DFT results

Ho₂CdSb₄ in P4̄m2 by r2SCAN+rVV10 => heat of formation -0.74 eV per atom
CuZn3 in Pnma by a learned potential, at 300 K with vibrations, on a structure that the potential relaxed and DFT didn't => vibrationally corrected equilibrium volume at 300 K (machine learning interatomic potential) 13.82 Å³ per atom
Ba₂MoO₃F₄ in Cc by DFT-r2SCAN => mean atomic volume 15.7 Å³ per atom
AcPdH₃ in Pm3̄m by PBEsol, harmonic => lowest non-acoustic phonon frequency at Γ using the PBEsol functional (negative values denote imaginary modes) 58 cm-1, highest zone-centre vibrational frequency in PBEsol neglecting LO–TO splitting 842 cm-1, minimum phonon wavenumber over wave vectors that double the unit cell (DFT-PBEsol, negative when imaginary) 59 cm-1, largest imaginary phonon frequency from PBEsol (shown as negative, 0 if none) 0 cm-1, maximum phonon frequency (PBEsol) 952 cm-1, average phonon frequency (PBEsol) 459 cm-1
NaCaAs in F-43m by DD-r2SCANH with spin-orbit coupling => DD-r2SCANH minimum direct gap minus fundamental gap 0.03 eV
KNaTeS₂ in Cmc2₁ by r2SCAN, of the electrons alone, at long wavelengths => birefringence Δn 0.939, n 2.555
Mg2CdIn in I4/mmm by DFT-r2SCAN => total solar absorptance of a smooth, flat surface 16 %, plasmonic quality factor −ε1/ε2 at 300 nm 3.43, reflectance at 300 nm 84 %, light transmittance τv of a layer of thickness 10 nm under daylight illumination 14 %, polarization contrast in reflectance at 300 nm 1 points
Mg5TaO3N3 in C2/m by r2SCAN+rVV10 => magnetic moment per atom 0.00 Bohr magnetons per atom
Mg₂GeAs₂ in Cm by r2SCAN, on the structure from HSE06, of the electrons alone, at long wavelengths => r2SCAN refractive index 4.138, birefringence Δn (r2SCAN) 0.630
Ba₃As in P6₃/mmc by a learned potential, on a structure that the potential relaxed and DFT didn't => volume after relaxation with a machine-learning interatomic potential instead of DFT 54.74 Å³ per atom, energy of formation ΔEf from a machine-learned interatomic potential at the geometry optimized with that potential rather than DFT -0.585 eV per atom, machine-learned force field energy above the hull of competing phases (MLFF-optimised geometry, not optimised by DFT) 225 meV atom⁻¹
IrCd2Zn3 in R-3m by DFT-r2SCAN => heat of formation -0.17 eV per atom
NbOI₂ in Pmn2₁, temperature: 300 by r2SCAN+D4 => maximum over directions of the lattice thermal conductivity (LTC) at 300 K using r²SCAN with a dispersion correction 18.0 W m-1 K-1, smallest principal value of the lattice thermal conductivity tensor at 300 K from the Boltzmann transport equation with r²SCAN 0.85 W m-1 K-1, lattice thermal conductivity anisotropy κ_max/κ_min at 300 K (dispersion-corrected r2SCAN) 21.3, average lattice thermal conductivity κL at 300 K without isotope scattering (Boltzmann transport equation, r2SCAN) 10.20 W m-1 K-1, mean relative phonon linewidth at 300 K (dispersion-corrected r2SCAN) 1.3 %, coherence fraction κC/(κP + κC) at 300 K from r2SCAN BTE calculations 1 %
Al₃CrO₄(OH)₄ in R3m by r2SCAN+U+rVV10 => heat of formation -2.39 eV per atom
KBeBO₃ in C2/m by DFT-r2SCAN => high-frequency relative permittivity 2.44
BaCdTe2 in I4/mcm, temperature: 300, doping: 20 by DFT-r2SCAN => transport effective mass of electrons for n = 10²⁰ cm⁻³ at 300 K 0.39 m₀, complexity factor (n-type, 10²⁰ carriers/cm³, 300 K) 7.8, maximum n-type power factor along the best axis at 300 K (τ = 10 fs) 49.9 μW/(cm K²), conductivity effective mass at a hole concentration of 10²⁰ cm⁻³ and 300 K 0.98 m₀, Fermi surface complexity factor at 300 K for a hole concentration of 10²⁰ cm⁻³ 2.2, doping-optimized p-type power factor along the most favorable axis at 300 K for a 10 fs scattering time 10.1 μW/(cm K²)
Sr₂AcGa₂N₃ in I4/mmm by DFT-r2SCAN => heat of formation -0.86 eV per atom